First-principles data

| Compound | Space group | Case | Functional | Remark | Result |
|---|---|---|---|---|---|
| gaseous ScCl2(NiPr2)⁻ | - | doublet, anion of: dichloro(diisopropylamido)scandium | ωB97X-D3(BJ) | - | vibrational zero-point energy 5.337 eV |
| 4H-silicon carbide | P6₃mc | substitutional Cr on the C site, 4H phase, k site of the C sublattice, charge state 0, spin moment 2 μB per defect, Cr relaxed off-center as in a vacancy–interstitial complex, defect density 1e20 cm⁻³ | r2SCAN + T-matrix and Boltzmann transport | this method missed its lab check; leaves out scattering by the defect's spin or reorientation | average phonon-defect scattering rate at 2 THz due to force-constant changes only 0.43 ns⁻¹; average phonon-defect scattering rate at 3 THz due to force-constant changes only 2.5 ns⁻¹; average phonon-defect scattering rate at 4 THz due to force-constant changes only 10 ns⁻¹; average phonon-defect scattering rate at 6 THz due to force-constant changes only 130 ns⁻¹; average phonon-defect scattering rate at 8 THz due to force-constant changes only 200 ns⁻¹; average phonon-defect scattering rate at 12 THz due to force-constant changes only 170 ns⁻¹ |
| hydroxylated monoclinic ZrO2(-111), with 4.5 bridging OH per nm² | - | C atom (in C11H19O2; bonded to O and 2 C; one of 2 alike) of reacted 2,2,6,6-tetramethyl-3,5-heptanedione (enol) (split into C11H19O2 (on Zr) and H (on O)), coverage 0.56 per nm² | r2SCAN+rVV10 | other products may be lower | bonded C–O distance 1.29 Å; smallest bond length d(C–C) 1.39 Å; upper end of the C–C bond-length range 1.53 Å; z − z(top heavy atom of the adsorbate-free surface) 2.1 Å |
| amorphous In-Ga-Zn oxide (In:Ga:Zn = 5:1:6) | - | O atom (bonded to 2 In, 1 Ga and 1 Zn; 2.31 Å from the defect) at interstitial H (charge -1; as a hydroxyl; nearest metals Zn at 2.4 Å, Zn at 2.4 Å, In at 2.6 Å, In at 2.7 Å and Ga at 3.1 Å) | HSE06 on r2SCAN geometries | such values missed their lab check; a learned potential made the glass; it may ionize in a larger cell; metals trap two of the electrons, and in HSE06 such forms are almost never as stable as charge +1 | C_Q(¹⁷O) -2.45 MHz |
| SiF₄ on GaN(0001), top Ga atoms three-quarters OH-terminated and one-quarter H₂O-terminated | - | molecular adsorption, coverage 0.95 nm⁻² | ωB97M-V//r2SCAN+rVV10 | not checked against measurements; the slab has an unscreened polarization field; the surface is metastable, as it has a lower form; a bond of the surface opens | adsorption energy, defined as E(adsorbate/surface) − E(surface) − E(free adsorbate) -0.96 eV |
| layered hexagonal (held flat) ZnO with Sn on 4.17% of the cation sites and compensating vacancies on 4.17% of the cation sites | - | stress-free, one quasi-random Zn44Sn2O48 cell | r2SCAN+rVV10 | - | effective coordination of Zn atoms 4.3; average length of bonds to Zn 2.015 Å; effective coordination of Sn atoms 4.9; average length of bonds to Sn 2.012 Å; effective coordination of O atoms 4.2; average length of bonds to O 2.015 Å |
| a-InGaZnO (In:Ga:Zn = 5:1:3) | - | O atom (bonded to 2 In and 1 Ga; 3.28 Å from the defect) at an O vacancy (charge +2; the missing O was bonded to 2 In and 2 Zn; nearest metals Zn at 2.4 Å, In at 2.6 Å, Zn at 2.6 Å, In at 2.7 Å and In at 3.3 Å) | HSE06 on r2SCAN geometries | such values missed their lab check; a learned potential made the glass; includes a lasting rearrangement of the glass | C_Q(¹⁷O) 4.14 MHz |
| amorphous Ga-Zn oxide (Ga:Zn = 1:1) | - | mean spectrum of 8 random O atoms, defect-free, quenched sample 1, 1 eV broadening, energy scale calibrated to ZnO's measured peak | r2SCAN with a full core hole | such values missed their lab check; a learned potential made the glass | oxygen K-edge photoabsorption onset (defined by σ reaching 0.25 Mb) 532.25 eV; intensity-weighted mean energy of the O K-edge absorption (528–548 eV) 538.72 eV; photon energy at the only peak of the oxygen K-edge X-ray absorption spectrum 534.3 eV |